Calculated properties

Q: What does r2SCAN+U give for chromium titanium oxide (CrTi$_{2}$O$_{5}$) [P$\bar{1}$, triclinic]?
A: The bulk modulus is 204 GPa.

Task: estimate the r²SCAN result for magnesium niobium oxide (Mg$_{3}$Nb$_{6}$O$_{11}$) [P$\bar{3}$m1, trigonal].
Answer: bulk modulus 197 GPa